DFT results

compound & space group & theory & result \\
\hline
C12H12Br2Cl2CuN2 & P-1 & r²SCAN+rVV10 & hole mass (at 14° from [01−1]) 25 m_e \\
CsCaBiCl6 & P312 & r²SCAN+rVV10 & hole mass (in the ab plane) 12 m_e; hole mass (along c) 35 m_e \\
NpTe2Br2 & C2/m & r²SCAN+rVV10 & hole mass (at 2° from [101]) 1.3 m_e; hole mass (at 3° from [10−1]) 5.0 m_e; hole mass (along b) 7.6 m_e \\
BaAg$_2$SiSe$_4$ & I222, no. 23 & r²SCAN+rVV10 & hole mass (along a) 0.31 m_e; hole mass (along b) 0.34 m_e; hole mass (along c) 0.56 m_e \\